Calculated properties

r2SCAN+U, harmonic predicts that MoLi4O5 (P-1, no. 2) has a lowest ω_opt(Γ) (r2SCAN+U, < 0 if imaginary) of 79 cm⁻¹, an ω_max(Γ) (r2SCAN+U, no LO-TO splitting) of 822 cm⁻¹, a wavenumber of the softest cell-doubling mode from r²SCAN+U (negative when imaginary) of 50 cm⁻¹, a r2SCAN+U most negative phonon frequency (0 if no imaginary modes) of 0 cm⁻¹, a highest r2SCAN+U phonon frequency of 860 cm⁻¹ and an average vibrational frequency from r2SCAN with a Hubbard U correction of 390 cm⁻¹.

harmonic phonons (r2SCAN+U, with PBEsol+U's Born charges) predicts that Co2Cu3Li5O10 (C2/m, no. 12) has a lowest ω_opt(Γ) (r2SCAN+U, < 0 if imaginary) of 108 cm⁻¹, an ω_max(Γ) (r2SCAN+U, no LO-TO splitting) of 630 cm⁻¹, a wavenumber of the softest cell-doubling mode from r²SCAN+U (negative when imaginary) of 54 cm⁻¹, a r2SCAN+U most negative phonon frequency (0 if no imaginary modes) of 0 cm⁻¹, a highest r2SCAN+U phonon frequency of 632 cm⁻¹ and an average vibrational frequency from r2SCAN with a Hubbard U correction of 389 cm⁻¹.

r2SCAN+U, harmonic gives WLi4O5 (Cm, no. 8) a lowest ω_opt(Γ) (r2SCAN+U, < 0 if imaginary) of 54 cm⁻¹, an ω_max(Γ) (r2SCAN+U, no LO-TO splitting) of 852 cm⁻¹, a wavenumber of the softest cell-doubling mode from r²SCAN+U (negative when imaginary) of 27 cm⁻¹, a r2SCAN+U most negative phonon frequency (0 if no imaginary modes) of 0 cm⁻¹, a highest r2SCAN+U phonon frequency of 867 cm⁻¹ and an average vibrational frequency from r2SCAN with a Hubbard U correction of 395 cm⁻¹.